aqueous scission of the silicon–oxygen bond in Si(OSiH3)(OH)2-OSiH3 (a molecular model for SiO2) by H3PO4 in the presence of H3O⁺, 3 further explicit waters, etchant at 1 mol/L, its parts already together, associative path | LC-ωPBE-D3(BJ)/SMD//B3LYP-D4 (remark: this method missed its lab check) | effective activation Gibbs energy at 25 °C (maximum rise above the lowest preceding minimum, reactants included) 63.6 kJ mol⁻¹ | per-bond log10 TST rate (rate in s⁻¹) for 1 M preassociated etchant at T = 25 °C 1.6
(101)-oriented α-cristobalite SiO2 with a single-silanol surface concentration of 4.9 × 10¹⁴ cm⁻², surface O atom (bonded to Si, and to Al of the adsorbate; accepting an H bond from O; 0.2 Å below the adsorbate-free surface's top heavy atom) beside the adsorbed product of the step O-AlMe2* + O3 → O-AlMe(CH2-OOOH)* (earlier: AlMe3 monomer binds at O-H and loses Me as CH4), coverage 0.61 per nm² | r2SCAN ΔSCF on r2SCAN+rVV10 geometries (remark: its lab check passed, but had no case like this; the product may have lower forms) | O 1s core ionization energy (relative to the vacuum level of the surface with no adsorbate, calibrated using one experimental peak) 537.04 eV | O 1s core-level shift with respect to the substrate line -0.93 eV | initial-state contribution to the O 1s core-level shift relative to the substrate peak -0.69 eV | core-hole screening contribution to the O 1s BE shift relative to the substrate signal -0.24 eV
F atom elimination from ZrF2Cl upon gas-phase electron capture to leave the ZrFCl⁻ anion | r2SCAN-D4//ωB97X-D3(BJ) (remark: not checked against measurements; a ground state's spin is unsure) | thermodynamic threshold (T = 0 K) 5.92 eV
As-doped 4H-SiC (P6₃mc, 3.0×10²¹ cm⁻³, 6.25% of C sites substituted), periodic array of neutral dopants, site beside 4 Si (hexagonal), at the undoped r2SCAN lattice, site symmetry 3m | r²SCAN (remark: not checked against measurements; another form is close in energy, and other methods may prefer it) | mean bond distance between the arsenic atom and its first neighbours 2.193 Å | distance from As to its closest neighboring atom 2.191 Å | largest distance from As to a nearest neighbor 2.200 Å | shift of As away from its nominal lattice site 0.06 Å | average first-nearest-neighbor (1NN) distance at the host site prior to substitution 1.886 Å | mean Δa/a0 (free cell) 1.587 %
Si(100)-(2×1), with one F on each dimer atom, Al atom (in AlCl2; bonded to 2 Cl, and to 2 F of the surface) of reacted AlCl3 (split into AlCl2F (with F from the slab, on F) and Cl (on Si)), coverage 0.85 per nm² | HSE06 ΔSCF on r2SCAN+rVV10 geometries (remark: its lab check passed, but had no case like this; its calibration, in a metal, may not carry over; other products may be lower) | Al 2p3/2 core ionization energy (relative to the vacuum level of the surface with no adsorbate, calibrated using one experimental peak) 81.45 eV
Y in place of Hf paired with a vacancy of O at the head-to-tail 90° domain wall on (011) in polar orthorhombic (Pca21) Hf0.5Zr0.5O2, a twin that exchanges b and c, by the operation (a,c,b), cations ordered in planes that alternate along a, charge +1, defect at (0, 0, 0) and (0.25, -0.25, -0.25) of the non-polar parent's cell, 3-fold O site, one defect per 75 Å² of wall | r2SCAN+rVV10 (remark: not checked against measurements; the periodic cell distorts the wall's potential step; uncorrected for its images' field, which can attract the wall) | magnitude of the energy change of the defect from one domain to the other 0.000 eV
reaction AlH3(N(CH3)3)* → AlH2(N(CH3)3)* + H* on Al/Ni-terminated NiAl(110) precovered with 1.8 (Cp) per nm², 1.64 nm² cell | optB88-vdW//rev-vdW-DF2 (remark: the same calculation in rev-vdW-DF2 missed its lab check on clean surfaces' barriers) | reaction barrier measured from the adsorbed reactant 0.20 eV | ETS − E(gas-phase reactant) -1.59 eV
gas-phase dissociative electron attachment e⁻ + PEt2 → PEt⁻ + C2H5 | CCSD(T)//ωB97X-D3(BJ) (remark: not checked against measurements) | thermodynamic threshold (T = 0 K) 2.02 eV
CH3CH2CH2CH(ads) on Ru(10-11) | optB88-vdW//rev-vdW-DF2 (remark: the same calculation in rev-vdW-DF2 missed its lab check; some starts fell apart, so it may be short-lived) | E_form using CH4 gas and H2 gas as references 1.85 eV
ferroelectric LiTaO3, W substitutional on Li | HSE (remark: spin-orbit coupling matters here, and is left out; less sure for a partly filled d or f shell; the host's gap is unsure) | (+1/−1) transition level above the valence band 4.52 eV | (+1/−1) transition level below the conduction band 0.97 eV
triclinic PbPt2O4 [P-1], r2SCAN structure, axes a < b < c | HSE06 + Boltzmann transport with a constant relaxation time (remark: the same calculation in r2SCAN missed its lab check on Hall coefficients for a constant mean free path; so anisotropic that a polycrystal's value can lie far from the mean) | ordinary RH at 295 K (low-field limit, directional average, negative if electron-like) 3.19 ×10⁻¹⁰ m³/C
one N atom on free-standing graphene with a six-atom hole (one ring) whose 6 rim atoms are replaced by N, where it lands | rev-vdW-DF2 on r2SCAN+rVV10 geometries | total spin moment Ms 1 μ_B
gaseous Hf(NH2)(NMe2)3, name: amidotris(dimethylamido)hafnium | PBE0-D3(BJ)//ωB97X-D3(BJ) (remark: not checked against measurements; the ion is at best metastable) | AEA -0.68 eV | vertical electron detachment energy of the anion 0.42 eV
the gas-phase insertion Zn(CH3)2 + SiCl2 → Zn(SiCl2CH3)(CH3) | PW6B95-D3(BJ) on a saddle from the learned potential OrbMol-v2 (remark: not checked against measurements; DFT didn't confirm this saddle) | singlet TS electronic energy with respect to the isolated reactants -25.5 kJ mol⁻¹
bare anatase TiO2(101), reaction Ti(Me2amd)* + H(Me2amd)(g) → Ti(Me2amd)2* + H* (on O) (Me2amd = N,N'-dimethylacetamidinate) at a top Ti atom (originally bonded to 5 O), 1.55 nm² cell | rev-vdW-DF2//r2SCAN+rVV10 (remark: not checked against measurements; a state may be metastable) | reaction energy for uptake of the ligand -0.36 eV
amorphous InZnO_x (In/Zn = 2/1), O atom (bonded to 2 In and 1 Zn at 1.98 to 2.19 Å), defect-free, quenched sample 2 | HSE06 on r2SCAN geometries (remark: such values missed their lab check; a learned potential made the glass; the sign means little, as η is near 1) | ¹⁷O quadrupole coupling C_Q (eQV_zz/h) 2.85 MHz
the gas-phase oxidative addition Rh(C2H4)Cp + NH3 → RhH(C2H4)(NH2)Cp | PW6B95-D3(BJ)//ωB97X-D3(BJ) (remark: the same calculation in ωB97M-V missed its lab check on transition metals' reaction enthalpies) | molar reaction enthalpy ΔrH at T = 298 K 1.6 kJ mol⁻¹
cubic Pt [Fm-3m], bound vacancy–nitrogen pair, vacancies in equilibrium, under 1 bar of N2, if no compound forms | PBEsol on rescaled r2SCAN geometries (remark: not checked against measurements; run without spin, though r2SCAN would give the crystal moments; a site further from the vacancy may bind it more) | log10 of the nitrogen solubility (atoms per host atom) at 100 °C -40.2 | log10 of the nitrogen solubility (atoms per host atom) at 400 °C -23.8 | log10 of the nitrogen solubility (atoms per host atom) at 800 °C -16.1
Mo(OH) adsorbate on a Mo/Si-terminated (110) slab of tetragonal MoSi2 | RPBE//rev-vdW-DF2 (remark: the same calculation in rev-vdW-DF2 missed its lab check) | E_f [reference phases: Mo(s), H2O(g), H2(g)] 0.50 eV
(111) surface of iridium with 25% of its fcc hollows occupied by oxygen in a 2×2 superstructure, intact adsorbed BH3, coverage 0.98 per nm² | r2SCAN on r2SCAN+rVV10 geometries (remark: at best metastable, as a reacted form is lower) | work function (WF) of the surface with the adsorbed species 5.41 eV
gaseous RuOBr4, name: tetrabromooxoruthenium | ωB97X-D3(BJ) | Ru Hirshfeld charge 0.57 e | O Hirshfeld charge -0.13 e | net charge on each Br atom from Hirshfeld population analysis -0.11 e
In-Ga-Zn oxide (amorphous, 2:1:1 metal atomic ratio), In atom (bonded to 5 O; 2.89 Å from the defect) at interstitial H (charge +1; as a hydroxyl; nearest metals In at 2.6 Å, In at 2.8 Å, Ga at 2.8 Å, In at 2.9 Å and Ga at 3.1 Å) | r²SCAN (remark: such values missed their lab check, which had only other elements; a learned potential made the glass) | C_Q(¹¹⁵In) 62 MHz | electric-field-gradient (EFG) asymmetry η 0.72
bare Cu(111) slab, surface Cu atom (bonded to 9 Cu, and to C of the adsorbate; 0.1 Å above the adsorbate-free surface's top heavy atom; one of 2 alike) beside intact adsorbed C2F4, coverage 1.14 per nm² | RPBE ΔSCF on r2SCAN+rVV10 geometries (remark: its lab check passed, but had no case like this) | Cu 2p3/2 XPS peak position on a Fermi-referenced binding-energy scale calibrated with one measured line 932.87 eV | Cu 2p3/2 core-level shift with respect to the substrate line 0.06 eV
isolated neutral Na–Ti atom pair, lowest electronic state found, relative to the separate atoms | scalar-relativistic CCSD(T) (remark: not checked against measurements) | interatomic potential at 0.4 Å 1072.5 eV | interatomic potential at 0.45 Å 765.8 eV | interatomic potential at 0.5 Å 555.6 eV | interatomic potential at 0.6 Å 312.0 eV | interatomic potential at 0.7 Å 190.9 eV | interatomic potential at 0.8 Å 126.0 eV